Computed values

HfPbO4 [#109] / SCAN+rVV10 (remark: doubtful: the cell and its end members may not have kept one structure) / energy of mixing from PbO2 and HfO2 in the P42/mnm structure: 36.77 meV/atom
HfPb3O8 [Immm] / PET-MAD-S 1.6 (machine-learned potential) (remark: doubtful: the cell and its end members may not have kept one structure) / energy of mixing from PbO2 and HfO2 in the P42/mnm structure: 27.30 meV/atom